Na2Cd(SeO4)2·2H2O in No. 14 | r²SCAN | highest lattice vibrational frequency: 3392 cm-1 | frequency of the highest longitudinal optical (LO) mode at the Γ point: 3392 cm-1 | average phonon frequency ⟨ω⟩: 638 cm-1 | Debye temperature from the mean phonon frequency: 1225 K | largest phonon DOS gap: 1588 cm-1 | zero-point energy: 118.7 meV/atom
MgAl2Te4 in No. 121 | r²SCAN+rVV10 | highest lattice vibrational frequency: 372 cm-1 | frequency of the highest longitudinal optical (LO) mode at the Γ point: 372 cm-1 | average phonon frequency ⟨ω⟩: 169 cm-1 | Debye temperature from the mean phonon frequency: 324 K | largest phonon DOS gap: 98 cm-1 | zero-point energy: 31.4 meV/atom
Mg6Ge2Si in No. 71 | r²SCAN | highest lattice vibrational frequency: 344 cm-1 | frequency of the highest longitudinal optical (LO) mode at the Γ point: 332 cm-1 | average phonon frequency ⟨ω⟩: 208 cm-1 | Debye temperature from the mean phonon frequency: 399 K | largest phonon DOS gap: 0 cm-1 | zero-point energy: 38.6 meV/atom
Sr2AuSb in No. 225 | r²SCAN+rVV10 | highest lattice vibrational frequency: 155 cm-1 | frequency of the highest longitudinal optical (LO) mode at the Γ point: 146 cm-1 | average phonon frequency ⟨ω⟩: 83 cm-1 | Debye temperature from the mean phonon frequency: 160 K | largest phonon DOS gap: 8 cm-1 | zero-point energy: 15.5 meV/atom
C10H8AgClN2 in C2/c | r²SCAN+rVV10 | highest lattice vibrational frequency: 3179 cm-1
Na2NiO2 in No. 36 | r²SCAN+U | highest lattice vibrational frequency: 678 cm-1 | frequency of the highest longitudinal optical (LO) mode at the Γ point: 678 cm-1 | average phonon frequency ⟨ω⟩: 313 cm-1 | Debye temperature from the mean phonon frequency: 601 K | largest phonon DOS gap: 59 cm-1 | zero-point energy: 58.3 meV/atom
Cu2MgO4 in No. 160 | r²SCAN (remark: may be too low, without LO-TO splitting) | highest lattice vibrational frequency: 671 cm-1
NaHSeO4 in No. 14 | r²SCAN | highest lattice vibrational frequency: 3169 cm-1 | frequency of the highest longitudinal optical (LO) mode at the Γ point: 3169 cm-1 | average phonon frequency ⟨ω⟩: 557 cm-1 | Debye temperature from the mean phonon frequency: 1069 K | largest phonon DOS gap: 1779 cm-1 | zero-point energy: 103.6 meV/atom
Rb6Sn5I6F10 in C2/m | r²SCAN+rVV10 | highest lattice vibrational frequency: 466 cm-1 | frequency of the highest longitudinal optical (LO) mode at the Γ point: 465 cm-1 | average phonon frequency ⟨ω⟩: 138 cm-1 | Debye temperature from the mean phonon frequency: 264 K | largest phonon DOS gap: 67 cm-1 | zero-point energy: 25.6 meV/atom
D024 HfPd3 | r²SCAN | highest lattice vibrational frequency: 219 cm-1 | average phonon frequency ⟨ω⟩: 139 cm-1 | Debye temperature from the mean phonon frequency: 266 K | largest phonon DOS gap: 0 cm-1 | zero-point energy: 25.8 meV/atom | mass-specific isochoric heat capacity at 298 K: 0.193 J/g·K
Y6MnSi2S14 in No. 143 | r²SCAN | highest lattice vibrational frequency: 578 cm-1 | frequency of the highest longitudinal optical (LO) mode at the Γ point: 575 cm-1 | average phonon frequency ⟨ω⟩: 227 cm-1 | Debye temperature from the mean phonon frequency: 436 K | largest phonon DOS gap: 95 cm-1 | zero-point energy: 42.2 meV/atom
Ag2ScInO4 in No. 164 | r²SCAN | highest lattice vibrational frequency: 672 cm-1 | frequency of the highest longitudinal optical (LO) mode at the Γ point: 671 cm-1 | average phonon frequency ⟨ω⟩: 300 cm-1 | Debye temperature from the mean phonon frequency: 575 K | largest phonon DOS gap: 0 cm-1 | zero-point energy: 55.7 meV/atom
CrSnO(BO3) in No. 62 | r²SCAN+U | highest lattice vibrational frequency: 1340 cm-1 | average phonon frequency ⟨ω⟩: 482 cm-1 | Debye temperature from the mean phonon frequency: 924 K | largest phonon DOS gap: 253 cm-1 | zero-point energy: 89.6 meV/atom | mass-specific isochoric heat capacity at 298 K: 0.472 J/g·K
B20 RhSn | r²SCAN | highest lattice vibrational frequency: 215 cm-1 | average phonon frequency ⟨ω⟩: 140 cm-1 | Debye temperature from the mean phonon frequency: 269 K | largest phonon DOS gap: 0 cm-1 | zero-point energy: 26.0 meV/atom | mass-specific isochoric heat capacity at 298 K: 0.216 J/g·K
Mg3Cr2Si3O12 in No. 230 | r²SCAN+U | highest lattice vibrational frequency: 1045 cm-1 | average phonon frequency ⟨ω⟩: 460 cm-1 | Debye temperature from the mean phonon frequency: 882 K | largest phonon DOS gap: 154 cm-1 | zero-point energy: 85.5 meV/atom | mass-specific isochoric heat capacity at 298 K: 0.741 J/g·K
Ag2BiCuF8 in No. 2 | r²SCAN (remark: has imaginary modes; may be too low, without LO-TO splitting) | highest lattice vibrational frequency: 525 cm-1
Sr6Al7O16 in No. 220 | r²SCAN (remark: may be too low, without LO-TO splitting) | highest lattice vibrational frequency: 893 cm-1
BaCrSe2F in P21/m | r²SCAN | highest lattice vibrational frequency: 483 cm-1 | frequency of the highest longitudinal optical (LO) mode at the Γ point: 483 cm-1 | average phonon frequency ⟨ω⟩: 171 cm-1 | Debye temperature from the mean phonon frequency: 328 K | largest phonon DOS gap: 107 cm-1 | zero-point energy: 31.8 meV/atom
SnSi2S6 in No. 15 | r²SCAN | highest lattice vibrational frequency: 587 cm-1 | frequency of the highest longitudinal optical (LO) mode at the Γ point: 587 cm-1 | average phonon frequency ⟨ω⟩: 266 cm-1 | Debye temperature from the mean phonon frequency: 509 K | largest phonon DOS gap: 55 cm-1 | zero-point energy: 49.4 meV/atom
NiPt(CN)6 in Fm-3m | r²SCAN | highest lattice vibrational frequency: 2328 cm-1 | average phonon frequency ⟨ω⟩: 601 cm-1 | Debye temperature from the mean phonon frequency: 1153 K | largest phonon DOS gap: 1733 cm-1 | zero-point energy: 111.8 meV/atom | mass-specific isochoric heat capacity at 298 K: 0.587 J/g·K
MgHg4S5 in No. 156 | r²SCAN+rVV10 (remark: may be too low, without LO-TO splitting) | highest lattice vibrational frequency: 377 cm-1
IrO2 in Pa-3 | r²SCAN (remark: may be too low, without LO-TO splitting) | highest lattice vibrational frequency: 688 cm-1
ScRu6P4 in No. 187 | r²SCAN | highest lattice vibrational frequency: 452 cm-1 | average phonon frequency ⟨ω⟩: 240 cm-1 | Debye temperature from the mean phonon frequency: 460 K | largest phonon DOS gap: 25 cm-1 | zero-point energy: 44.6 meV/atom | mass-specific isochoric heat capacity at 298 K: 0.313 J/g·K
Cu2MnSnTe3S in Cm | r²SCAN+rVV10 (remark: may be too low, without LO-TO splitting) | highest lattice vibrational frequency: 302 cm-1
SbAsTe3 in No. 12 | r²SCAN+rVV10 | highest lattice vibrational frequency: 195 cm-1 | average phonon frequency ⟨ω⟩: 98 cm-1 | Debye temperature from the mean phonon frequency: 188 K | largest phonon DOS gap: 6 cm-1 | zero-point energy: 18.3 meV/atom | mass-specific isochoric heat capacity at 298 K: 0.210 J/g·K
Co5GaS8 in F-43m | r²SCAN (remark: has imaginary modes; may be too low, without LO-TO splitting) | highest lattice vibrational frequency: 417 cm-1
Cs2GeF6 in No. 225 | r²SCAN | highest lattice vibrational frequency: 618 cm-1 | frequency of the highest longitudinal optical (LO) mode at the Γ point: 618 cm-1 | average phonon frequency ⟨ω⟩: 251 cm-1 | Debye temperature from the mean phonon frequency: 482 K | largest phonon DOS gap: 103 cm-1 | zero-point energy: 46.7 meV/atom
YP3O9 in Cc | r²SCAN | highest lattice vibrational frequency: 1327 cm-1 | frequency of the highest longitudinal optical (LO) mode at the Γ point: 1327 cm-1 | average phonon frequency ⟨ω⟩: 524 cm-1 | Debye temperature from the mean phonon frequency: 1006 K | largest phonon DOS gap: 152 cm-1 | zero-point energy: 97.5 meV/atom
Bi2IrO6 in Pc | r²SCAN (remark: may be too low, without LO-TO splitting) | highest lattice vibrational frequency: 720 cm-1
4H-ZnSe in No. 186 | r²SCAN | highest lattice vibrational frequency: 249 cm-1 | frequency of the highest longitudinal optical (LO) mode at the Γ point: 249 cm-1 | average phonon frequency ⟨ω⟩: 154 cm-1 | Debye temperature from the mean phonon frequency: 294 K | largest phonon DOS gap: 0 cm-1 | zero-point energy: 28.5 meV/atom [measured: ZnSe (F-43m): zone-centre LO phonon = 250 cm⁻¹ (300 K, Raman), Debye temperature = 273 K]
NiPtF6 in No. 163 | r²SCAN+U | highest lattice vibrational frequency: 640 cm-1 | average phonon frequency ⟨ω⟩: 315 cm-1 | Debye temperature from the mean phonon frequency: 604 K | largest phonon DOS gap: 157 cm-1 | zero-point energy: 58.6 meV/atom | mass-specific isochoric heat capacity at 298 K: 0.437 J/g·K
Cd2PCl2 in No. 14 | r²SCAN | highest lattice vibrational frequency: 474 cm-1 | average phonon frequency ⟨ω⟩: 158 cm-1 | Debye temperature from the mean phonon frequency: 303 K | largest phonon DOS gap: 107 cm-1 | zero-point energy: 29.3 meV/atom | mass-specific isochoric heat capacity at 298 K: 0.357 J/g·K